Computed values

Crystal  Symmetry  System  Method  Remark  γ_surf [J/m²]
Y₂Ge₂O₇(101) slab  P2₁/c  -  r2SCAN  -  1.13
In₃SbTe₃(311̄) slab  Cm  -  r²SCAN+rVV10  -  0.42
Y₃ZrN₄(010) slab  Cmmm  -  r2SCAN  -  1.25
N₂S₃O(110) slab  Cc  -  r²SCAN+rVV10  -  0.16
MgAlBO4  Pnma  (121) surface  r2SCAN  -  1.63
Cr₂Mn₃Ga(112̄0) slab  P3̄m1  -  r2SCAN  -  1.49
HfNbInC(101̄0) slab  P6̄m2  -  r2SCAN  -  1.85
ordered In₀.₇₅Ga₀.₂₅As(110) slab  P4̄3m  -  r²SCAN+rVV10  perhaps lowered by a distortion  0.59
ZrMo₇(312) slab  P4/mmm  -  r2SCAN  -  2.90
CaIn(321) slab  Pm3̄m  -  r²SCAN+rVV10  perhaps lowered by a distortion  0.86
Bi2Ta3S6  P63/mcm  (0001) surface  r2SCAN  -  0.38
YIr₃P(001) slab  I4mm  -  r2SCAN  -  2.14